Computed values

| Formula | Space group | System | Theory | Remark | Result |
|---|---|---|---|---|---|
| orthorhombic InLa2Ge | #38 | point defect V_La[0] (next to 4 Ge and 3 In), calculated in a cell of 28 atoms | r²SCAN | - | average outward breathing displacement of the defect's nearest neighbours 0.089 Å; max. displacement of host atoms 0.186 Å |
| monoclinic Al3Cu2NiHfSc2 | #8 | point defect V_Sc[0], calculated in a cell of 27 atoms | r²SCAN | - | average outward breathing displacement of the defect's nearest neighbours -0.096 Å; max. displacement of host atoms 0.365 Å |
| Mo2CoNi | P4/mmm | neutral Ni vacancy, 32-atom cell | r²SCAN | - | average outward breathing displacement of the defect's nearest neighbours -0.015 Å; max. displacement of host atoms 0.054 Å |
| cubic PtRhFe4 | #216 | point defect Fe_Pt[0], calculated in a cell of 24 atoms | r²SCAN | - | average outward breathing displacement of the defect's nearest neighbours -0.021 Å; max. displacement of host atoms 0.122 Å |
| CdZn3Se2Te2 | Pmm2 | neutral Zn vacancy (next to 4 Se), 32-atom cell | r²SCAN | - | average outward breathing displacement of the defect's nearest neighbours -0.034 Å; max. displacement of host atoms 0.128 Å |
| orthorhombic GaZr3O | #63 | point defect Ga_Zr[0] (15-fold site), calculated in a cell of 30 atoms | r²SCAN | doubtful: a label or description may not fit the structure that was computed | average outward breathing displacement of the defect's nearest neighbours 0.282 Å |
| orthorhombic Ti2PbO5 | #59 | point defect V_Pb[0], calculated in a cell of 32 atoms | HSE | - | average outward breathing displacement of the defect's nearest neighbours 0.122 Å; max. displacement of host atoms 0.478 Å |
| hexagonal Ga3P2As | #186 | point defect V_P[0] (site 1 of 2), calculated in a cell of 36 atoms | r²SCAN | - | average outward breathing displacement of the defect's nearest neighbours -0.212 Å; max. displacement of host atoms 0.527 Å |
| hexagonal MgCa5 | #189 | point defect V_Ca[0] (next to 9 Ca and 3 Mg), calculated in a cell of 36 atoms | r²SCAN | - | average outward breathing displacement of the defect's nearest neighbours -0.032 Å; max. displacement of host atoms 0.273 Å |
| Ba6NO3F2 | C2/m | neutral O vacancy (site 1 of 2), 36-atom cell | r²SCAN | - | average outward breathing displacement of the defect's nearest neighbours 0.102 Å; max. displacement of host atoms 0.119 Å |
| orthorhombic AlInSc4N6 | #25 | point defect Sc_Al[0], calculated in a cell of 48 atoms | r²SCAN | - | average outward breathing displacement of the defect's nearest neighbours 0.084 Å; max. displacement of host atoms 0.116 Å |
| tetragonal In2SbBi | #122 | point defect V_Bi[0], calculated in a cell of 32 atoms | r²SCAN | - | average outward breathing displacement of the defect's nearest neighbours -0.586 Å; max. displacement of host atoms 0.622 Å |
| FrInO2 | I-42d | neutral O vacancy, 32-atom cell | r²SCAN | - | average outward breathing displacement of the defect's nearest neighbours -0.340 Å; max. displacement of host atoms 0.485 Å |
| monoclinic SnCdPb6S8 | #10 | point defect Sn_S[0] (next to 1 Cd and 5 Pb), calculated in a cell of 32 atoms | r²SCAN | - | average outward breathing displacement of the defect's nearest neighbours 0.049 Å; max. displacement of host atoms 0.157 Å |
| tetragonal ZnCdMg2O4 | #123 | point defect V_Mg[0] (site 1 of 2), calculated in a cell of 32 atoms | r²SCAN | - | average outward breathing displacement of the defect's nearest neighbours 0.165 Å; max. displacement of host atoms 0.209 Å |
| monoclinic GaAgSe2O8 | #12 | point defect Ag_Ga[0], calculated in a cell of 48 atoms | r²SCAN | - | average outward breathing displacement of the defect's nearest neighbours 0.215 Å; max. displacement of host atoms 0.287 Å |